Computed values

Calculations on Be2CGe (space group P63/mmc) with PET-OMat-S (machine-learned potential) (remark: doubtful: it relaxed to a cell whose proportions differ from the given one's by over 8%) yield a lowest optical phonon at the zone centre (negative if imaginary) of -211.6 cm⁻¹.
Calculations on ordered In0.5Al0.5Sb (space group P-4m2, no. 115) with MACE-MPA-0+D3(BJ) (machine-learned potential) yield a lowest optical phonon at the zone centre (negative if imaginary) of 50.45 cm⁻¹.
Calculations on SnSiO3 (space group Pm-3m, no. 221) with GGA-PBE yield a lowest optical phonon at the zone centre (negative if imaginary) of -78.96 cm⁻¹, a mean electronic relative permittivity of 6.850, a long-wavelength refractive index (mean over directions) of 2.617 and a birefringence (extraordinary less ordinary index) of 0.000.
With vdW-DF-cx, we obtain for NbPBr (space group P-6m2, no. 187) a lowest optical phonon at the zone centre (negative if imaginary) of 30.11 cm⁻¹.